1. Rh₉Sc₂La (space group C2/m, monoclinic), nickel atom occupying a rhodium lattice site (12-fold site), on 1 of 27 sublattice sites: N12 (remark: doubtful: it includes the strain energy of another functional's geometry) substitution energy -0.11 eV
2. SrSnGeO5 (space group C2/c), Sb substituting for Sn, 1 in 4: HSE substitution energy 2.37 eV
3. CaNi4Sn2 (space group I4/mcm), Fe substituting for Ni, 1 in 16: GGA-PBEsol (remark: doubtful) substitution energy 0.89 eV
4. TiAl₂MgO₆ (space group R3, rhombohedral), sulfur atom occupying an oxygen lattice site (site 1 of 2), on 1 of 24 sublattice sites: GGA-PBEsol (remark: doubtful: the cell isn't fully relaxed) substitution energy 5.18 eV
5. Cd4Zn3Te7 (space group R3m), In substituting for Cd (site 1 of 4), 1 in 12: r²SCAN+D4 (remark: doubtful: it includes the strain energy of another functional's geometry) substitution energy 1.09 eV
6. PtZrSe₂Te₂ (space group P3m1, trigonal), iodine atom occupying a selenium lattice site (next to 3 Zr), on 1 of 8 sublattice sites: r²SCAN+D3(BJ) substitution energy 0.49 eV
7. GST-124 (space group R3̄m, rhombohedral), phosphorus atom occupying a tellurium lattice site (next to 3 Ge and 3 Te), on 1 of 16 sublattice sites: GGA-PBEsol substitution energy 0.83 eV
8. Al₃CuTi₄ (space group P4/mmm, tetragonal), tin atom occupying an aluminum lattice site (site 2 of 2), on 1 of 12 sublattice sites: BEEF-vdW (remark: doubtful: it includes the strain energy of another functional's geometry) substitution energy 0.40 eV